Computed values

r2SCAN+rVV10 predicts that MoCl5 on fluorinated bixbyite In2O3(111) (3.4 bridging F/nm²) (molecularly adsorbed at 0.56 per nm²) (remark: at best metastable, as a reacted form is lower in r2SCAN+rVV10; a bond of the surface opens) has a shortest Cl_ads–In_surf bond distance of 2.48 Å, a shortest Mo_ads–O_surf bond distance of 1.82 Å and a largest change in Mo-Cl bond length on adsorption of 0.271 Å.